Computed values

[HSE06 on r2SCAN+rVV10 geometries] 2H-MoS2 (P63/mmc) with Nb on 12.5% of the Mo sites (2.3×10²¹ cm⁻³), bulk layered crystal, periodic array of neutral dopants, at the undoped r2SCAN+rVV10 lattice, no spin-orbit coupling (remark: not checked against measurements): VBM energy of the doped crystal relative to the pristine VBM, after alignment at the host cores = 0.324 eV, spectral weight P_Km(k) of the valence band edge state = 92 %, niobium character of the valence band edge = 9.6 %, doping-induced conduction band edge shift (aligned at the host cores) = 0.109 eV, unfolded weight at the conduction band edge E_c = 93 %, Nb share of the CB edge = 1.7 %
[HSE06 ΔSCF on r2SCAN+rVV10 geometries] Si(100)-p(2×2) (clean, buckled dimers), Cl atom (bonded to Si of the surface) of reacted SiH3Cl (split into SiH3 (on Si) and Cl (on Si)), adsorbed at an areal density of 0.85/nm² (remark: its lab check passed, but had no case like this; other products may be lower): Cl 2p3/2 XPS peak position on a binding-energy scale zeroed at the adsorbate-free surface's vacuum level and calibrated with one measured line = 203.96 eV
[DFT-PBEsol] orthorhombic Pca2₁ HfO2, biaxially strained (-2%) (101) film, monodomain state, direction 1 the long axis and direction 3 the polar axis, with P measured from fluorite (remark: not checked against measurements): substrate-clamped piezoelectric constant d33,f in the out-of-plane direction = -4.99 pm/V
[LAK on r2SCAN geometries] amorphous oxide with a metal composition of In:Ga:Zn = 5:1:6, In atom (neighbours O at 2.06, 2.15, 2.18 and 2.32 Å; H at 1.81 Å; nearest metal Zn at 3.10 Å; 1.81 Å from the defect) at an O vacancy holding one H (charge -1; as H on metal; the missing O was bonded to 3 In; nearest metals In at 1.9 Å, In at 2.2 Å, In at 2.4 Å, In at 2.5 Å and Ga at 3.6 Å) (remark: such values missed their lab check, which had only other elements; a learned potential made the glass; it may ionize in a larger cell; metals trap two of the electrons, and in HSE06 such forms are almost never as stable as charge +1; includes a lasting rearrangement of the glass): ¹¹⁵In NMR quadrupolar coupling parameter C_Q = -187 MHz, quadrupolar asymmetry parameter η_Q = 0.89
[ωB97M(2)//PBE0-D3(BJ)] gas-phase reaction TiCl(NH2)3 → TiCl(NH2)2 + NH2 (remark: not checked against measurements): BDE at 298 K = 355.0 kJ mol⁻¹
[a collision-limit estimate on r2SCAN-D4//PBE0-D3(BJ)] gas-phase reaction VBr2 → VBr + Br (remark: not checked against measurements): log₁₀ of the upper-bound high-pressure-limit rate coefficient in s⁻¹ at 200 °C = -27.1, log₁₀ of the upper-bound high-pressure-limit rate coefficient in s⁻¹ at 300 °C = -19.5, log₁₀ of the upper-bound high-pressure-limit rate coefficient in s⁻¹ at 400 °C = -14.1
[DFT (LDA)] wurtzite Al0.67Sc0.33N with B on 8.33% of the cation sites, (0001) film at 0% biaxial strain, one quasi-random Al28Sc16B4N48 cell (remark: the same calculation in HSE06 missed its lab check): computed energy band gap (counting any defect levels) = 2.32 eV
[CCSD(T)//PBE0-D3(BJ)] gas-phase reaction VO(NEtMe)3 → VO(NEtMe)2 + NEtMe (remark: not checked against measurements): BDE at 298 K = 304.8 kJ mol⁻¹
[r2SCAN+rVV10] 6-atom Ir cluster on single-layer hexagonal BN, unreacted on the surface (remark: this method missed its lab check; the flat form isn't level): energy of the heaped or upright form less the flat-lying form = -2.05 eV
[ωB97M-V//ωB97X-D3(BJ)] gas-phase dissociation BMe2(SMe)⁺ → BMe(SMe) + CH3⁺ (remark: not checked against measurements): fragmentation energy at 0 K = 5.18 eV
[DFT-r2SCAN] an O vacancy with added H near the interface of SiO2 on 4H-SiC(11-20), 0.6 Å into the amorphous SiO2 from interface 1 (remark: one site in one model; one charge is only metastable; the passivant doesn't stay bonded at the defect; the same calculation in HSE06 missed its lab check): (+3/+1) charge transition level above the VBM of 4H-SiC = -1.07 eV
[ωB97M-V//ωB97X-D3(BJ)] dissociation of isolated RuCl⁻ to the Ru⁻ + Cl limit (remark: not checked against measurements; unsure, as CCSD(T) disagrees; includes a large, rough spin-orbit shift; an atom's spin-orbit lowering may be too small): fragmentation energy at 0 K = 4.23 eV
[harmonic transition-state theory on r2SCAN+rVV10//rev-vdW-DF2] acac_ad + NH3_ad → Hacac_ad + NH2_ad on the (0001) surface of Ru, Hacac: acetylacetone (enol), acac: acetylacetonate (remark: the same calculation in rev-vdW-DF2 missed its lab check on barriers; a lower minimum lies just before the saddle): log10 of the forward rate coefficient in s⁻¹ per surface site at 200 °C, for unit coverages of the reactants = 1.2, log10 of the forward rate coefficient in s⁻¹ per surface site at 300 °C, for unit coverages of the reactants = 3.1, log10 of the forward rate coefficient in s⁻¹ per surface site at 400 °C, for unit coverages of the reactants = 4.4
[HSE06//r2SCAN+rVV10] Br-substituted GaN(0001) (5.7 OH replaced per nm², top Ga initially 75% OH-capped and 25% H2O-capped), removal of one surface atom as GaBr3(g), in-plane supercell area: 1.05 nm2 (remark: not checked against measurements; a rebuilt layer, which a real surface needn't reach; an upper bound; the polar slab has an unscreened field; the starting surface has a lower form): energy of removal at the most favourable site found, using surface ligands where any are needed = 3.16 eV
[LAK on r2SCAN geometries] a-InGaZnO4 at a low density of 5.53 g/cm³, Ga atom (bonded to 4 O; 3.33 Å from the defect) at interstitial H (charge -1; as H on metal; nearest metals Ga at 1.5 Å, Ga at 2.5 Å, Zn at 2.8 Å, Ga at 3.3 Å and Ga at 3.4 Å) (remark: such values missed their lab check; a learned potential made the glass; usually not the lowest form at this charge; includes a lasting rearrangement of the glass): ⁷¹Ga quadrupole coupling C_Q (eQV_zz/h) = 14.7 MHz
[PBEsol on rescaled r2SCAN geometries (VASP)] AlSb (space group F-43m, No. 216), Ti_Al at the ISF on the (111) plane, charge state +1 (remark: not checked against measurements; uncertain by about 0.005 eV from the potential step across the fault): dopant segregation energy at the site closest to the fault plane, taken from the side of the polar fault with the lower dopant energy, negative values meaning segregation is favored = -0.054 eV
[LDA on r2SCAN+rVV10 geometries] (0001)-oriented wurtzite Al0.67Sc0.33N between shorted (111)-oriented platinum electrodes, 8 cation planes thick, ordered alloy with zigzag chains of the rarer cation, fcc Pt strained to fit the film, abrupt single-domain model, with Mg in place of all the outermost cations at its top interface, polarized away from the top interface (remark: not checked against measurements): out-of-plane electric field E_z inside the film (negative if antiparallel to P) = -0.1 MV/cm
[ωB97X-D3(BJ)] gaseous Cu(PH3)⁺, singlet, cation of: (phosphine)copper: Hirshfeld charge on Cu = 0.61 e, Hirshfeld charge on PH3 = 0.39 e
[r2SCAN ΔSCF on r2SCAN+rVV10 geometries] clean (111) surface of rhodium, C atom (in C4H10AlO; bonded to H, O and 2 C) of reacted AlMe2(OiPr) (split into C4H10AlO (on Rh) and CH3 (on Rh)), adsorbed at an areal density of 1.01/nm² (remark: not checked against measurements; other products may be lower): core-level C 1s binding-energy shift (relative to C bonded to H, O and 2 C in gaseous AlMe2(OiPr), after adding the adsorbate-free surface's work function) = -0.57 eV, initial-state part of the C 1s shift (relative to C bonded to H, O and 2 C in gaseous AlMe2(OiPr), after adding the adsorbate-free surface's work function) = 1.40 eV, final-state (screening) part of the C 1s shift (relative to C bonded to H, O and 2 C in gaseous AlMe2(OiPr), after adding the adsorbate-free surface's work function) = -1.97 eV
[ωB97M-V//r2SCAN+rVV10] amorphous WO3 with 4.1 OH per nm² (a model of tungsten's native oxide), reaction O-H* + butanal → O-(butanal·H)*, 1.46 nm² cell (remark: r2SCAN+rVV10 missed its lab check on barriers; one patch of a glass that a learned potential made): barrier height measured from the adsorbed state = 0.70 eV, TS energy relative to separated reactants = -0.36 eV
[harmonic transition-state theory on optB88-vdW//rev-vdW-DF2] Cl ligand loss on Al/Sc-terminated Al3Sc(111) (Al(N(CH3)2)Cl2* → Al(N(CH3)2)Cl* + Cl*) (remark: the same calculation in rev-vdW-DF2 missed its lab check on barriers): log10 of the forward rate coefficient in s⁻¹ at 200 °C = 10.0, log10 of the forward rate coefficient in s⁻¹ at 300 °C = 10.6, log10 of the forward rate coefficient in s⁻¹ at 400 °C = 11.0, log10 of the reverse rate constant in s⁻¹ at 300 °C, per site at unit coverages = 9.4, log10 of the reaction probability per gas-surface collision at 300 °C = 0.0
[transition-state theory on RPBE//r2SCAN+rVV10] amorphous SiO2 with 4.1 OH per nm², reaction O-SiH3* + H2O → O-SiH2(OH)* + H2 (co-reactant's ligand exchange; following O-H* + SiH3(NiPr2) → O-SiH3* + HNiPr2; the grafted Si is bonded to one O of the surface), 1.45 nm² cell (remark: r2SCAN+rVV10 missed its lab check on barriers; one patch of a glass that a learned potential made): common logarithm of the barrier-crossing frequency per free site, in s⁻¹, from the gas at 1 Torr and 100 °C = -14.7, common logarithm of the barrier-crossing frequency per free site, in s⁻¹, from the gas at 1 Torr and 200 °C = -11.7, common logarithm of the barrier-crossing frequency per free site, in s⁻¹, from the gas at 1 Torr and 300 °C = -9.8, common logarithm of the barrier-crossing frequency per free site, in s⁻¹, from the gas at 1 Torr and 400 °C = -8.4, log10 of the rate constant in s⁻¹ from the adsorbed state at 100 °C = -8.0, log10 of the rate constant in s⁻¹ from the adsorbed state at 200 °C = -4.2
[r2SCAN on r2SCAN+rVV10 geometries] carbon-doped oxide (SiCOH) with two CH3 for every three Si (amorphous Si27C18O45H54 model), one H2O molecule, bottleneck aperture in one simulation box, ringed by 7 Si and 7 O atoms, centered 2.22 Å from the closest atom of the empty glass, 1.95 Å H-to-H closest contact (remark: not checked against measurements; the glass is a bond-switching model; a lower path may be missing): E_TS − E_gas for permeation (TS: highest point of the easiest path through the glass, gas: free-gas reference state) = 0.24 eV, E_TS − E_min for diffusion (TS: highest point of the easiest path through the glass, min: lowest-energy site) = 0.57 eV
[DFT-r2SCAN] Ru2Si (space group Pnma, No. 62): DOS_bulk(E_F) = 0.721 states/(eV atom)